Simulation summary

GeO (germanium monoxide) [I4/m] by r2SCAN+rVV10 → principal component of the electric field gradient at the germanium site -14.6 ×10²¹ V/m², electric field gradient asymmetry η at the germanium nucleus 0.22, unsigned quadrupole coupling constant (QCC) of Ge 69.3 MHz, max. NQR freq. (Ge) 11.5 MHz, principal component of the electric field gradient at the oxygen site -9.60 ×10²¹ V/m², electric field gradient asymmetry η at the oxygen nucleus 0.27